Calculated properties

formula	symmetry	system	method	remark	substitution energy [eV]
barium copper oxide BaCu3O4	Cmmm, orthorhombic	As on the Cu site (site 2 of 2), 1 in 12	DFT (r2SCAN)	-	-0.2
Ba3SrTa2O9	P-3m1	Ni substituting for Ta, 1 in 4	optPBE-vdW	doubtful: it includes the strain energy of another functional's geometry	9.9
chalcopyrite copper gallium diselenide	-	Zr on the Cu site, 1 in 8	DFT (r2SCAN)	-	1.1
lanthanum cobalt copper carbide La2CoCuC	P4/mmm, tetragonal	Pt on the Cu site, 1 in 6	PET-MAD-S 1.6 (machine-learned potential)	-	-2.0
lanthanum chromium sulfide LaCrS3	Pnma, orthorhombic	P on the S site (next to 2 Cr), 1 in 24	hybrid DFT (HSE06)	doubtful: it includes the strain energy of another functional's geometry	2.1
MnNa2TeO6	R3, rhombohedral	vanadium on the Mn site, 1 in 4	DFT (r2SCAN)	-	-1.7
Sb4Te3	R-3m, rhombohedral	Nb on the Sb site (6-fold site), 1 in 28	TM	doubtful: it includes the strain energy of another functional's geometry	0.1
Cr3C2	Cmcm	Sb substituting for Cr (site 1 of 2), 1 in 18	PET-OMat-S (machine-learned potential)	-	6.1